Calculated properties

crystal  system  method  remark  result
gaseous FeCl2(CO)3  name: tricarbonyldichloroiron  ωB97M-V//ωB97X-D3(BJ)  -  contribution of iron 3d atomic orbitals to the molecular orbital holding the excess electron in the relaxed anion 74 %; contribution of chlorine 3p atomic orbitals to the molecular orbital holding the excess electron in the relaxed anion 14 %; contribution of carbon 2p atomic orbitals to the molecular orbital holding the excess electron in the relaxed anion 4 %; rms radius of the anion orbital holding the extra electron after geometry relaxation 1.4 Å
gaseous FeF3  name: iron trifluoride  ωB97M-V//ωB97X-D3(BJ)  -  contribution of iron 3d atomic orbitals to the molecular orbital holding the excess electron in the relaxed anion 83 %; contribution of iron 4s atomic orbitals to the molecular orbital holding the excess electron in the relaxed anion 14 %; rms radius of the anion orbital holding the extra electron after geometry relaxation 1.0 Å
gaseous FeF(CO)  name: carbonylfluoroiron  ωB97M-V//ωB97X-D3(BJ)  spin-contaminated  contribution of iron 3d atomic orbitals to the molecular orbital holding the excess electron in the relaxed anion 49 %; contribution of iron 4s atomic orbitals to the molecular orbital holding the excess electron in the relaxed anion 48 %; rms radius of the anion orbital holding the extra electron after geometry relaxation 1.6 Å